## isolated Al⁰–Rh⁰ atom pair, lowest electronic state found, positive when Rh carries the partial positive charge
scalar-relativistic r2SCAN results
dipole moment at R = 0.5 Å: 0.89 D
dipole moment at R = 0.6 Å: 2.58 D
dipole moment at R = 0.7 Å: 2.01 D
dipole moment at R = 0.8 Å: 2.20 D
dipole moment at R = 0.9 Å: 2.11 D
dipole moment at R = 1 Å: 3.02 D

## gaseous In(dmp), dmp: 3-dimethylaminopropyl
PBE0-D3(BJ) results
dipole moment of the molecule, μ: 3.05 D
energy of the highest occupied molecular orbital: -4.66 eV
calculated ΔE_HOMO-LUMO: 3.66 eV
zero-point vibrational energy: 436.1 kJ mol⁻¹
molar entropy under standard conditions of pressure, 298 K: 400 J/(mol K)
strongest infrared absorption peak, harmonic wavenumber: 2987 1/cm

## gaseous Al(cyclo[NSiH2NHSiH2])(CH3)2
ωB97X-D3(BJ) results
electric dipole magnitude: 0.12 D

## gaseous CH3CH(CH3)NCHCHNH
PBE0-D3(BJ) results
static dipole moment: 0.91 D
HOMO level: -7.62 eV
calculated E_LUMO − E_HOMO: 6.01 eV
ZPE: 387.4 kJ mol⁻¹
molar entropy in the standard state at 298 K: 366 J/(mol K)

## isolated Al⁰–Zn⁰ atom pair, lowest electronic state found, positive when Zn carries the partial positive charge
scalar-relativistic r2SCAN results
dipole moment at R = 1.8 Å: 0.57 D
dipole moment at R = 2 Å: 0.60 D
dipole moment at R = 2.2 Å: 0.58 D
dipole moment at R = 2.4 Å: 0.54 D

## gaseous PbEt
PBE0-D3(BJ) results
dipole moment of the molecule, μ: 0.08 D
energy of the highest occupied molecular orbital: -4.42 eV
calculated ΔE_HOMO-LUMO: 1.79 eV
zero-point vibrational energy: 165.0 kJ mol⁻¹
molar entropy under standard conditions of pressure, 298 K: 316 J/(mol K)
strongest infrared absorption peak, harmonic wavenumber: 3016 1/cm

## isolated P⁰–Nb⁰ atom pair, lowest electronic state found, positive when Nb carries the partial positive charge
scalar-relativistic r2SCAN results
dipole moment at R = 0.2 Å: -1.18 D
dipole moment at R = 0.25 Å: -0.23 D
dipole moment at R = 0.3 Å: -1.09 D
dipole moment at R = 0.35 Å: -1.68 D
dipole moment at R = 0.4 Å: -0.24 D
dipole moment at R = 0.45 Å: 3.27 D

## gaseous Ga(NHtBu)3
PBE0-D3(BJ) results
dipole moment of the molecule, μ: 0.85 D
energy of the highest occupied molecular orbital: -6.16 eV
calculated ΔE_HOMO-LUMO: 5.77 eV
zero-point vibrational energy: 1086.3 kJ mol⁻¹
molar entropy under standard conditions of pressure, 298 K: 640 J/(mol K)
strongest infrared absorption peak, harmonic wavenumber: 1259 1/cm

## gaseous W(CH3)6
PBE0-D3(BJ) results
static dipole moment: 1.41 D
HOMO level: -6.98 eV
calculated E_LUMO − E_HOMO: 4.88 eV
ZPE: 569.3 kJ mol⁻¹
molar entropy in the standard state at 298 K: 456 J/(mol K)

## gaseous RuH(dmpd), dmpd: 2,4-dimethylpentadienyl
ωB97X-D3(BJ) results
electric dipole magnitude: 3.11 D

## gaseous Ti(CH3)Cl3
PBE0-D3(BJ) results
static dipole moment: 1.55 D
HOMO level: -8.95 eV
calculated E_LUMO − E_HOMO: 5.88 eV
ZPE: 102.2 kJ mol⁻¹
molar entropy in the standard state at 298 K: 374 J/(mol K)

## isolated Br⁰–Sn⁰ atom pair, lowest electronic state found, positive when Sn carries the partial positive charge
scalar-relativistic r2SCAN results
dipole moment at R = 0.3 Å: -3.08 D
dipole moment at R = 0.35 Å: -3.54 D
dipole moment at R = 0.4 Å: 4.18 D
dipole moment at R = 0.45 Å: -3.43 D
dipole moment at R = 0.5 Å: -4.12 D
dipole moment at R = 0.6 Å: -2.51 D

## an isolated pair of neutral Fe and Kr atoms, lowest electronic state found, positive if the Kr end is positive
scalar-relativistic r2SCAN results
dipole moment at R = 1.2 Å: -0.80 D
dipole moment at R = 1.3 Å: -1.07 D
dipole moment at R = 1.4 Å: -0.92 D
dipole moment at R = 1.5 Å: -0.66 D
dipole moment at R = 1.6 Å: -0.33 D
dipole moment at R = 1.8 Å: 3.81 D

## gaseous Al(CH2)(CH3)Cl
ωB97X-D3(BJ) results
electric dipole magnitude: 2.24 D

## isolated Tc⁰–Ba⁰ atom pair, lowest electronic state found, positive when Ba carries the partial positive charge
scalar-relativistic r2SCAN results
dipole moment at R = 1.4 Å: 0.18 D
dipole moment at R = 1.5 Å: 0.38 D
dipole moment at R = 1.6 Å: 0.71 D
dipole moment at R = 1.8 Å: 1.64 D
dipole moment at R = 2 Å: 2.74 D
dipole moment at R = 2.2 Å: 5.95 D

## gaseous WO(BCl2O)Cl3
ωB97X-D3(BJ) results
electric dipole magnitude: 0.94 D

## gaseous Al(iPr-guan)(NMe2)2, from the crystal with space group P21/c, 4 formula units per primitive cell
rev-vdW-DF2 results
magnitude of the molecular dipole: 5.47 D
mean Al-N bond length: 1.875 Å

## isolated Fe⁰–Hf⁰ atom pair, lowest electronic state found, positive when Hf carries the partial positive charge
scalar-relativistic r2SCAN results
dipole moment at R = 0.7 Å: 4.41 D
dipole moment at R = 0.8 Å: 0.61 D
dipole moment at R = 0.9 Å: 0.75 D
dipole moment at R = 1 Å: 0.74 D
dipole moment at R = 1.1 Å: 0.65 D
dipole moment at R = 1.2 Å: 0.52 D

## gaseous Nb2Cl10, from the crystal with space group C2/m, 3 formula units per primitive cell
rev-vdW-DF2 results
magnitude of the molecular dipole: 0.00 D
smallest harmonic vibrational wavenumber ν̃_min: 38 1/cm
mean Nb-Cl bond length: 2.386 Å

## isolated Y⁰–Cs⁰ atom pair, lowest electronic state found, positive when Cs carries the partial positive charge
scalar-relativistic r2SCAN results
dipole moment at R = 1.4 Å: 0.05 D
dipole moment at R = 1.5 Å: -0.21 D
dipole moment at R = 1.6 Å: 0.10 D
dipole moment at R = 1.8 Å: 0.79 D
dipole moment at R = 2 Å: 1.63 D
dipole moment at R = 2.2 Å: 2.57 D

## gaseous InCl(NEt2), name: chloro(diethylamido)indium
ωB97M-V without VV10//ωB97X-D3(BJ) results
permanent dipole moment (PDM): 4.23 D

## isolated S⁰–Co⁰ atom pair, lowest electronic state found, positive when Co carries the partial positive charge
scalar-relativistic r2SCAN results
dipole moment at R = 1.8 Å: 3.61 D

## isolated K⁰–Au⁰ atom pair, lowest electronic state found, positive when Au carries the partial positive charge
scalar-relativistic r2SCAN results
dipole moment at R = 1.3 Å: -4.75 D
dipole moment at R = 1.4 Å: -5.30 D
dipole moment at R = 1.5 Å: -5.65 D
dipole moment at R = 1.6 Å: -5.87 D
dipole moment at R = 1.8 Å: -6.18 D
dipole moment at R = 2 Å: -6.54 D

## isolated Cr⁰–Zn⁰ atom pair, lowest electronic state found, positive when Zn carries the partial positive charge
scalar-relativistic r2SCAN results
dipole moment at R = 0.6 Å: -2.56 D
dipole moment at R = 0.7 Å: -3.35 D
dipole moment at R = 0.8 Å: -3.97 D
dipole moment at R = 0.9 Å: -4.40 D
dipole moment at R = 1 Å: -4.34 D
dipole moment at R = 1.1 Å: -4.49 D

## gaseous Hf(OSi(CH3)(OSiH3)2)(CH3O)3
ωB97X-D3(BJ) results
electric dipole magnitude: 1.92 D

## gaseous YCl2(OSiMe3)
PBE0-D3(BJ) results
dipole moment of the molecule, μ: 2.76 D
energy of the highest occupied molecular orbital: -8.22 eV
calculated ΔE_HOMO-LUMO: 5.87 eV
zero-point vibrational energy: 306.4 kJ mol⁻¹
molar entropy under standard conditions of pressure, 298 K: 516 J/(mol K)
strongest infrared absorption peak, harmonic wavenumber: 972 1/cm

## gaseous HgI2, from the crystal with space group Cmc21, 2 formula units per primitive cell
rev-vdW-DF2 results
magnitude of the molecular dipole: 0.00 D
smallest harmonic vibrational wavenumber ν̃_min: 49 1/cm
mean Hg-I bond length: 2.600 Å

## gaseous Si(NMe2)3(NiPr2)
PBE0-D3(BJ) results
dipole moment of the molecule, μ: 0.29 D
energy of the highest occupied molecular orbital: -5.77 eV
calculated ΔE_HOMO-LUMO: 5.53 eV
zero-point vibrational energy: 1171.7 kJ mol⁻¹
molar entropy under standard conditions of pressure, 298 K: 654 J/(mol K)
strongest infrared absorption peak, harmonic wavenumber: 2975 1/cm

## gaseous Ru(C12H12) (C12H12 has SMILES c1c[cH-]c(CCc2ccc[cH-]2)c1), from the crystal with space group Pbca, 8 formula units per primitive cell, hypothetical packing copied from the Fe analogue
rev-vdW-DF2 results
magnitude of the molecular dipole: 1.18 D
mean Ru-C bond length: 2.175 Å

## gaseous Ru(O)H, name: hydridooxoruthenium
ωB97M-V without VV10//ωB97X-D3(BJ) results
permanent dipole moment (PDM): 3.61 D

## gaseous CoF, name: cobalt monofluoride
ωB97M-V without VV10//ωB97X-D3(BJ) results
remark: a ground state's spin is unsure; spin-contaminated
permanent dipole moment (PDM): 4.56 D

## gaseous Sn(tfac)2, tfac: trifluoroacetylacetonato
PBE0-D3(BJ) results
dipole moment of the molecule, μ: 0.07 D
energy of the highest occupied molecular orbital: -7.43 eV
calculated ΔE_HOMO-LUMO: 5.33 eV
zero-point vibrational energy: 470.4 kJ mol⁻¹
molar entropy under standard conditions of pressure, 298 K: 650 J/(mol K)
strongest infrared absorption peak, harmonic wavenumber: 1682 1/cm